First-principles data

Compound, Theory, Remark, Valence offset (film less substrate) [eV], Conduction offset (film less substrate) [eV]
tetragonal CaHBr (001)/orthorhombic Bi2SiO5 (100) stack, r²SCAN+rVV10 with HSE06 band edges, -, 0.308, 1.72
monoclinic LuNbO4 (010)/tetragonal TeO2 (110) stack, r²SCAN+rVV10 with HSE06 band edges, -, -1.42, -0.340
P41212 SiO2(101) on P3121 Se(10-10), r²SCAN+rVV10 with HSE06 band edges, -, -4.13, 1.85
"cubic CaSe (100)/trigonal BaMg2Bi2 (0001) stack, lattice match 2", r²SCAN+rVV10 with HSE06 band edges, -, -2.17, 0.105
cubic GaP (111)B/cubic C (111) stack, r²SCAN+rVV10 with HSE06 band edges, -, 0.460, -2.63
P63mc BeO(10-10) on Pnma TcP3(100), r²SCAN+rVV10 with HSE06 band edges, -, -3.89, 4.75
orthorhombic CaTiO3 (010)/orthorhombic CaSnO3 (010) stack, r²SCAN+rVV10 with HSE06 band edges, -, 0.280, -0.00164
cubic CaS (100)/orthorhombic KNbO3 (100) stack, r²SCAN+rVV10 with HSE06 band edges, -, 1.76, 1.87
trigonal La2O3 (0001)/rhombohedral InSe (0001) stack, r²SCAN+rVV10 with HSE06 band edges, -, -0.313, 3.84
cubic SrO (100)/rhombohedral Cs2O (0001) stack, r²SCAN+rVV10 with HSE06 band edges, -, -2.49, 0.0202
"cubic KCl (100)/cubic CdTe (100) stack, lattice match 2", r²SCAN+rVV10 with HSE06 band edges, -, -3.15, 2.15
hexagonal GaS (0001)/rhombohedral GeSb2Te4 (0001) stack, r²SCAN+rVV10 with HSE06 band edges, -, -1.49, 0.560
"tetragonal SnO2 (101)/rhombohedral Ba3As2O8 (0001) stack, lattice match 2", r²SCAN+rVV10 with HSE06 band edges, -, -1.87, -5.29
P-3m1 MgO2H2(0001) on Fd-3m Ge(111), r²SCAN+rVV10 with HSE06 band edges, -, -1.11, 4.76
cubic KCl (100)/cubic In2O3 (100) stack, r²SCAN+rVV10 with HSE06 band edges, -, -0.576, 3.41
Fm-3m CaF2(111) on I41/amd TiO2(101), r²SCAN+rVV10 with HSE06 band edges, -, -2.40, 3.50
orthorhombic DyCl3 (010)/tetragonal Bi2O2Se (103) stack, r²SCAN+rVV10 with HSE06 band edges, 4f levels left out, -2.99, 0.851
cubic CdTe (110)/rhombohedral NaScO2 (10-14) stack, r²SCAN+rVV10 with HSE06 band edges, -, 1.43, -3.07
"P63mc BeO(11-20) on P3221 SiO2(10-11), fit 2", r²SCAN+rVV10 with HSE06 band edges, -, 0.320, 2.05
tetragonal RbAgO (110)/cubic BN (110) stack, r²SCAN+rVV10 with HSE06 band edges, -, 2.83, -0.0764
Fm-3m HfO2(110) on Imma SiB3(010), r²SCAN+rVV10 with HSE06 band edges, -, -2.93, 0.316
tetragonal Cu2WS4 (001)/tetragonal SrBr2 (001) stack, r²SCAN+rVV10 with HSE06 band edges, -, 0.622, -2.59
cubic ZnTe (110)/trigonal CaMg2As2 (10-11) stack, r²SCAN+rVV10 with HSE06 band edges, -, -0.407, -0.215
cubic CsF (100)/tetragonal Cu2HgSiTe4 (001) stack, r²SCAN+rVV10 with HSE06 band edges, -, -3.88, 2.77
"cubic KF (100)/cubic ZnS (110) stack, lattice match 2", r²SCAN+rVV10 with HSE06 band edges, -, -3.17, 1.83
cubic InAs (111)A/trigonal MgBe2N2 (0001) stack, r²SCAN+rVV10 with HSE06 band edges, -, 1.44, -3.70
tetragonal KAlF4 (001)/tetragonal Ba3SiO5 (001) stack, r²SCAN+rVV10 with HSE06 band edges, -, -5.04, -0.285
"Fm-3m CaF2(111) on R3m ZrCl2(0001), fit 2", r²SCAN+rVV10 with HSE06 band edges, -, -5.08, 3.05
cubic K2SiF6 (111)/monoclinic Nb2O5 (100) stack, r²SCAN+rVV10 with HSE06 band edges, -, -1.64, 4.45
P63mc CdSe(10-10) on P21/c ZrO2(11-1), r²SCAN+rVV10 with HSE06 band edges, -, 2.32, -1.42
cubic Tl2PtCl6 (110)/cubic CdS (110) stack, r²SCAN+rVV10 with HSE06 band edges, -, -0.941, -0.491
orthorhombic Zn2SnO4 (010) [spinel (110)]/monoclinic As2Se3 (010) stack, r²SCAN+rVV10 with HSE06 band edges, -, -1.62, -0.767